Calculated properties

single O vacancy in the near-interface region of an amorphous SiO2/(010)-oriented β-Ga2O3 structure, layer: amorphous SiO2, distance from interface 1: 5.8 Å, bonded atoms: 2 Si by TASK (remark: one site in one model; shallow levels aren't counted; includes a wider rearrangement of the stack) → most stable charge state q with Fermi level at the valence-band maximum of β-Ga2O3 2 e, stable charge with the Fermi level at the CBM of β-Ga2O3 0.00 e